Computed values

Task: estimate the r2SCAN+SOC result for a neutral missing carbon atom (next to 4 Nb and 2 Ta) in tetragonal hafnium tantalum niobium carbide HfTaNbC3 (P4mm) (pure-element reservoirs, 48-atom supercell) (remark: doubtful: it includes the strain energy of another functional's geometry).
Answer: formation energy 0.44 eV